Calculated properties

When orthorhombic Mg₂Pd₅Al in No. 55 is calculated with DFT-r2SCAN, the resistivity times mean free path along worst axis is 20.9 ×10⁻¹⁶ Ω m².
We ran DFT-r2SCAN on tetragonal Ta₆CrRu in No. 139 and found that its resistivity times mean free path along worst axis is 16.4 ×10⁻¹⁶ Ω m².
When tetragonal Ni₆ZnGa in No. 123 is calculated with DFT-r2SCAN, the resistivity times mean free path along worst axis is 9.88 ×10⁻¹⁶ Ω m² and the spin polarisation of current is 7 %.
We ran DFT-r2SCAN on tetragonal Ca₂Sc₂Sb₂O in No. 139 and found that its resistivity times mean free path along worst axis is 82.7 ×10⁻¹⁶ Ω m².
When Y3CuZn3 in C2/m is calculated with DFT-r2SCAN, the resistivity times mean free path along worst axis is 37.1 ×10⁻¹⁶ Ω m².
When tetragonal Gd₂VZnAs₂O₂ in No. 115 is calculated with DFT-r2SCAN, the resistivity times mean free path along worst axis is 312 ×10⁻¹⁶ Ω m² and the spin polarisation of current is 96 %.
We ran DFT-r2SCAN on monoclinic Ba₅Pd₂Au₅ in No. 12 and found that its resistivity times mean free path along worst axis is 41.5 ×10⁻¹⁶ Ω m².
We ran DFT-r2SCAN on tetragonal Fe₂AlGe in No. 123 and found that its resistivity times mean free path along worst axis is 10.6 ×10⁻¹⁶ Ω m².
We ran DFT-r2SCAN on Ta5Cr4Ru in P4/mmm and found that its resistivity times mean free path along worst axis is 25.0 ×10⁻¹⁶ Ω m².
When orthorhombic CaMg₅Ga₂ in No. 71 is calculated with DFT-r2SCAN, the resistivity times mean free path along worst axis is 18.7 ×10⁻¹⁶ Ω m².
We ran DFT-r2SCAN on hexagonal NbCrIr₆ in No. 187 and found that its resistivity times mean free path along worst axis is 14.3 ×10⁻¹⁶ Ω m².
We ran DFT-r2SCAN on tetragonal Pd₅AgSi in No. 123 and found that its resistivity times mean free path along worst axis is 16.4 ×10⁻¹⁶ Ω m².
When rhombohedral Ce₃Pt₄ in No. 148 is calculated with DFT-r2SCAN, the resistivity times mean free path along worst axis is 29.6 ×10⁻¹⁶ Ω m² and the spin polarisation of current is -36 %.
When tetragonal Nd₂CdGe₂ in No. 127 is calculated with DFT-r2SCAN, the resistivity times mean free path along worst axis is 41.9 ×10⁻¹⁶ Ω m².
We ran DFT-r2SCAN on tetragonal Mg₂MoCo₅B₂ in No. 127 and found that its resistivity times mean free path along worst axis is 61.9 ×10⁻¹⁶ Ω m² and its spin polarisation of current is 24 %.
We ran DFT-r2SCAN on NbPd12Sn3 in P4/mmm and found that its resistivity times mean free path along worst axis is 149 ×10⁻¹⁶ Ω m².
When tetragonal KCu₂F₈ in No. 97 is calculated with DFT-r2SCAN, the resistivity times mean free path along worst axis is 659 ×10⁻¹⁶ Ω m² and the spin polarisation of current is -100 %.
When monoclinic Ti₈Mo₂Mn in No. 12 is calculated with DFT-r2SCAN, the resistivity times mean free path along worst axis is 24.7 ×10⁻¹⁶ Ω m².
We ran DFT-r2SCAN on tetragonal RuIr₅Ga₄ in No. 123 and found that its resistivity times mean free path along worst axis is 10.8 ×10⁻¹⁶ Ω m².
When rhombohedral Ca₃Mg₂Ag₇ in No. 166 is calculated with DFT-r2SCAN, the resistivity times mean free path along worst axis is 16.2 ×10⁻¹⁶ Ω m².
When orthorhombic VW₅Mo₆ in No. 71 is calculated with DFT-r2SCAN, the resistivity times mean free path along worst axis is 9.36 ×10⁻¹⁶ Ω m².
When monoclinic Nb₃VMo in No. 12 is calculated with DFT-r2SCAN, the resistivity times mean free path along worst axis is 13.8 ×10⁻¹⁶ Ω m².
We ran DFT-r2SCAN on B11 TiAu and found that its resistivity times mean free path along worst axis is 26.5 ×10⁻¹⁶ Ω m².
We ran DFT-r2SCAN on Sc2Ni2Ga in C2/c and found that its resistivity times mean free path along worst axis is 25.3 ×10⁻¹⁶ Ω m².